Ba2(H2PO3)2(C2O4) in C2/c by r²SCAN+rVV10 → 44 component of the elastic stiffness tensor in Voigt notation 12.6 GPa, 55 component of the elastic stiffness tensor in Voigt notation 24.1 GPa, 66 component of the elastic stiffness tensor in Voigt notation 19.9 GPa, 15 component of the elastic stiffness tensor in Voigt notation -5.3 GPa, 25 component of the elastic stiffness tensor in Voigt notation -4.8 GPa, 35 component of the elastic stiffness tensor in Voigt notation -8.1 GPa
In3VTi4 in #123 by DFT-r2SCAN → 11 component of the elastic stiffness tensor in Voigt notation 165 GPa, 12 component of the elastic stiffness tensor in Voigt notation 81.2 GPa, 13 component of the elastic stiffness tensor in Voigt notation 92.2 GPa, 33 component of the elastic stiffness tensor in Voigt notation 130 GPa, 44 component of the elastic stiffness tensor in Voigt notation 86.8 GPa, 66 component of the elastic stiffness tensor in Voigt notation 61.9 GPa
C12H12CdI2N6 in #2 by r²SCAN+rVV10 → 11 component of the elastic stiffness tensor in Voigt notation 22.9 GPa, 12 component of the elastic stiffness tensor in Voigt notation 11.3 GPa, 13 component of the elastic stiffness tensor in Voigt notation 9.2 GPa, 22 component of the elastic stiffness tensor in Voigt notation 25.1 GPa, 23 component of the elastic stiffness tensor in Voigt notation 15.2 GPa, 33 component of the elastic stiffness tensor in Voigt notation 46.1 GPa
Au2Cu3La in #191 by DFT-r2SCAN → 11 component of the elastic stiffness tensor in Voigt notation 162 GPa, 12 component of the elastic stiffness tensor in Voigt notation 90.9 GPa, 13 component of the elastic stiffness tensor in Voigt notation 89.2 GPa, 33 component of the elastic stiffness tensor in Voigt notation 184 GPa, 44 component of the elastic stiffness tensor in Voigt notation 30.4 GPa
MoO3 in #7 by r²SCAN+rVV10 (remark: elastically unstable) → 46 component of the elastic stiffness tensor in Voigt notation 25.3 GPa
PtPd6Mn2 in #12 by DFT-r2SCAN → 11 component of the elastic stiffness tensor in Voigt notation 210 GPa, 12 component of the elastic stiffness tensor in Voigt notation 160 GPa, 13 component of the elastic stiffness tensor in Voigt notation 144 GPa, 22 component of the elastic stiffness tensor in Voigt notation 209 GPa, 23 component of the elastic stiffness tensor in Voigt notation 145 GPa, 33 component of the elastic stiffness tensor in Voigt notation 214 GPa
Ga4MnO8 in #12 by r²SCAN+U → 44 component of the elastic stiffness tensor in Voigt notation 76.7 GPa, 55 component of the elastic stiffness tensor in Voigt notation 67.8 GPa, 66 component of the elastic stiffness tensor in Voigt notation 96.2 GPa, 15 component of the elastic stiffness tensor in Voigt notation -25.4 GPa, 25 component of the elastic stiffness tensor in Voigt notation -19.0 GPa, 35 component of the elastic stiffness tensor in Voigt notation -10.0 GPa
UCaBa2O6 in #14 by DFT-r2SCAN → 11 component of the elastic stiffness tensor in Voigt notation 176 GPa, 12 component of the elastic stiffness tensor in Voigt notation 78.0 GPa, 13 component of the elastic stiffness tensor in Voigt notation 83.7 GPa, 22 component of the elastic stiffness tensor in Voigt notation 159 GPa, 23 component of the elastic stiffness tensor in Voigt notation 60.3 GPa, 33 component of the elastic stiffness tensor in Voigt notation 162 GPa
Sr5As4 in #64 by r²SCAN+rVV10 → 11 component of the elastic stiffness tensor in Voigt notation 88.3 GPa, 12 component of the elastic stiffness tensor in Voigt notation 19.1 GPa, 13 component of the elastic stiffness tensor in Voigt notation 20.2 GPa, 22 component of the elastic stiffness tensor in Voigt notation 89.7 GPa, 23 component of the elastic stiffness tensor in Voigt notation 24.0 GPa, 33 component of the elastic stiffness tensor in Voigt notation 87.4 GPa
Mo3V4Ti4 in #12 by DFT-r2SCAN → 46 component of the elastic stiffness tensor in Voigt notation -7.9 GPa
MnKF4 in #14 by r²SCAN+U → 44 component of the elastic stiffness tensor in Voigt notation 17.7 GPa, 55 component of the elastic stiffness tensor in Voigt notation 21.3 GPa, 66 component of the elastic stiffness tensor in Voigt notation 6.3 GPa, 15 component of the elastic stiffness tensor in Voigt notation 3.9 GPa, 25 component of the elastic stiffness tensor in Voigt notation 0.7 GPa, 35 component of the elastic stiffness tensor in Voigt notation -1.9 GPa
AgSbS in Pnma by r²SCAN+rVV10 → 44 component of the elastic stiffness tensor in Voigt notation 12.8 GPa, 55 component of the elastic stiffness tensor in Voigt notation 20.7 GPa, 66 component of the elastic stiffness tensor in Voigt notation 2.7 GPa
MgAg4Ga4 in C2/m by DFT-r2SCAN → 11 component of the elastic stiffness tensor in Voigt notation 105 GPa, 12 component of the elastic stiffness tensor in Voigt notation 59.9 GPa, 13 component of the elastic stiffness tensor in Voigt notation 62.2 GPa, 22 component of the elastic stiffness tensor in Voigt notation 81.7 GPa, 23 component of the elastic stiffness tensor in Voigt notation 51.6 GPa, 33 component of the elastic stiffness tensor in Voigt notation 89.7 GPa
Mg2In5 in P4/mbm by DFT-r2SCAN → 11 component of the elastic stiffness tensor in Voigt notation 63.4 GPa, 12 component of the elastic stiffness tensor in Voigt notation 46.1 GPa, 13 component of the elastic stiffness tensor in Voigt notation 24.2 GPa, 33 component of the elastic stiffness tensor in Voigt notation 85.8 GPa, 44 component of the elastic stiffness tensor in Voigt notation 16.0 GPa, 66 component of the elastic stiffness tensor in Voigt notation 12.2 GPa
CuN4O10 in #11 by r²SCAN+rVV10 → 44 component of the elastic stiffness tensor in Voigt notation 11.2 GPa, 55 component of the elastic stiffness tensor in Voigt notation 11.5 GPa, 66 component of the elastic stiffness tensor in Voigt notation 18.0 GPa, 15 component of the elastic stiffness tensor in Voigt notation -1.6 GPa, 25 component of the elastic stiffness tensor in Voigt notation -3.6 GPa, 35 component of the elastic stiffness tensor in Voigt notation -0.8 GPa
CuGeSiP3 in Cm by DFT-r2SCAN → 44 component of the elastic stiffness tensor in Voigt notation 68.3 GPa, 55 component of the elastic stiffness tensor in Voigt notation 67.0 GPa, 66 component of the elastic stiffness tensor in Voigt notation 46.8 GPa, 15 component of the elastic stiffness tensor in Voigt notation -2.3 GPa, 25 component of the elastic stiffness tensor in Voigt notation -14.9 GPa, 35 component of the elastic stiffness tensor in Voigt notation 21.2 GPa
C5H10N2O6 in #4 by r²SCAN+rVV10 → 46 component of the elastic stiffness tensor in Voigt notation 3.8 GPa
Mg2Ca2Sr in #11 by DFT-r2SCAN → 46 component of the elastic stiffness tensor in Voigt notation 0.0 GPa
Ir3Cu3S8 in #166 by DFT-r2SCAN → 11 component of the elastic stiffness tensor in Voigt notation 187 GPa, 12 component of the elastic stiffness tensor in Voigt notation 91.3 GPa, 13 component of the elastic stiffness tensor in Voigt notation 81.6 GPa, 33 component of the elastic stiffness tensor in Voigt notation 155 GPa, 44 component of the elastic stiffness tensor in Voigt notation 29.0 GPa, 14 component of the elastic stiffness tensor in Voigt notation 5.2 GPa
Zn7Co5Mg in #44 by DFT-r2SCAN → 11 component of the elastic stiffness tensor in Voigt notation 228 GPa, 12 component of the elastic stiffness tensor in Voigt notation 82.8 GPa, 13 component of the elastic stiffness tensor in Voigt notation 51.7 GPa, 22 component of the elastic stiffness tensor in Voigt notation 232 GPa, 23 component of the elastic stiffness tensor in Voigt notation 44.1 GPa, 33 component of the elastic stiffness tensor in Voigt notation 234 GPa
ordered Ta0.5Nb0.5O2 in #109 by DFT-r2SCAN → 11 component of the elastic stiffness tensor in Voigt notation 471 GPa, 12 component of the elastic stiffness tensor in Voigt notation 133 GPa, 13 component of the elastic stiffness tensor in Voigt notation 200 GPa, 33 component of the elastic stiffness tensor in Voigt notation 374 GPa, 44 component of the elastic stiffness tensor in Voigt notation 79.3 GPa, 66 component of the elastic stiffness tensor in Voigt notation 56.2 GPa
Sc6CSe5 in C2/m by DFT-r2SCAN → 44 component of the elastic stiffness tensor in Voigt notation 61.1 GPa, 55 component of the elastic stiffness tensor in Voigt notation 64.5 GPa, 66 component of the elastic stiffness tensor in Voigt notation 52.2 GPa, 15 component of the elastic stiffness tensor in Voigt notation -10.3 GPa, 25 component of the elastic stiffness tensor in Voigt notation 8.0 GPa, 35 component of the elastic stiffness tensor in Voigt notation 0.8 GPa
IrCo3 in #44 by DFT-r2SCAN → 44 component of the elastic stiffness tensor in Voigt notation 76.6 GPa, 55 component of the elastic stiffness tensor in Voigt notation 124 GPa, 66 component of the elastic stiffness tensor in Voigt notation 115 GPa
C14H9Cu2N5S2 in #2 by r²SCAN+rVV10 → 24 component of the elastic stiffness tensor in Voigt notation -4.1 GPa, 25 component of the elastic stiffness tensor in Voigt notation 0.1 GPa, 26 component of the elastic stiffness tensor in Voigt notation -4.5 GPa, 34 component of the elastic stiffness tensor in Voigt notation -5.7 GPa, 35 component of the elastic stiffness tensor in Voigt notation -7.3 GPa, 36 component of the elastic stiffness tensor in Voigt notation 5.3 GPa
ZnIn3AsSe4 in P1 by r²SCAN+rVV10 → 11 component of the elastic stiffness tensor in Voigt notation 49.8 GPa, 12 component of the elastic stiffness tensor in Voigt notation 30.1 GPa, 13 component of the elastic stiffness tensor in Voigt notation 28.1 GPa, 22 component of the elastic stiffness tensor in Voigt notation 68.7 GPa, 23 component of the elastic stiffness tensor in Voigt notation 17.8 GPa, 33 component of the elastic stiffness tensor in Voigt notation 66.0 GPa
CaGeN2 in #33 by DFT-r2SCAN → 11 component of the elastic stiffness tensor in Voigt notation 135 GPa, 12 component of the elastic stiffness tensor in Voigt notation 148 GPa, 13 component of the elastic stiffness tensor in Voigt notation 33.3 GPa, 22 component of the elastic stiffness tensor in Voigt notation 273 GPa, 23 component of the elastic stiffness tensor in Voigt notation 119 GPa, 33 component of the elastic stiffness tensor in Voigt notation 203 GPa
InNiS2 in #9 by DFT-r2SCAN → 11 component of the elastic stiffness tensor in Voigt notation 107 GPa, 12 component of the elastic stiffness tensor in Voigt notation 45.7 GPa, 13 component of the elastic stiffness tensor in Voigt notation 59.2 GPa, 22 component of the elastic stiffness tensor in Voigt notation 105 GPa, 23 component of the elastic stiffness tensor in Voigt notation 62.6 GPa, 33 component of the elastic stiffness tensor in Voigt notation 87.3 GPa
CrLa6Ge2Se14 in #1 by r²SCAN+rVV10 → 44 component of the elastic stiffness tensor in Voigt notation 28.8 GPa, 55 component of the elastic stiffness tensor in Voigt notation 33.5 GPa, 66 component of the elastic stiffness tensor in Voigt notation 32.8 GPa, 14 component of the elastic stiffness tensor in Voigt notation 0.2 GPa, 15 component of the elastic stiffness tensor in Voigt notation 0.0 GPa, 16 component of the elastic stiffness tensor in Voigt notation -0.7 GPa
In5NiCa in #123 by DFT-r2SCAN → 11 component of the elastic stiffness tensor in Voigt notation 107 GPa, 12 component of the elastic stiffness tensor in Voigt notation 34.2 GPa, 13 component of the elastic stiffness tensor in Voigt notation 36.0 GPa, 33 component of the elastic stiffness tensor in Voigt notation 97.6 GPa, 44 component of the elastic stiffness tensor in Voigt notation 20.0 GPa, 66 component of the elastic stiffness tensor in Voigt notation 34.8 GPa
Fe3Ga4 in C2/m by DFT-r2SCAN → 11 component of the elastic stiffness tensor in Voigt notation 199 GPa, 12 component of the elastic stiffness tensor in Voigt notation 93.4 GPa, 13 component of the elastic stiffness tensor in Voigt notation 94.8 GPa, 22 component of the elastic stiffness tensor in Voigt notation 198 GPa, 23 component of the elastic stiffness tensor in Voigt notation 82.6 GPa, 33 component of the elastic stiffness tensor in Voigt notation 185 GPa
AgYSr2Se4 in #10 by r²SCAN+rVV10 → 44 component of the elastic stiffness tensor in Voigt notation 26.0 GPa, 55 component of the elastic stiffness tensor in Voigt notation 29.6 GPa, 66 component of the elastic stiffness tensor in Voigt notation 31.2 GPa, 15 component of the elastic stiffness tensor in Voigt notation -8.8 GPa, 25 component of the elastic stiffness tensor in Voigt notation 5.6 GPa, 35 component of the elastic stiffness tensor in Voigt notation 2.1 GPa
LiTiP2O7 in P21 by r²SCAN+U → 44 component of the elastic stiffness tensor in Voigt notation 61.1 GPa, 55 component of the elastic stiffness tensor in Voigt notation 38.0 GPa, 66 component of the elastic stiffness tensor in Voigt notation 61.4 GPa, 15 component of the elastic stiffness tensor in Voigt notation -24.2 GPa, 25 component of the elastic stiffness tensor in Voigt notation -27.0 GPa, 35 component of the elastic stiffness tensor in Voigt notation -24.0 GPa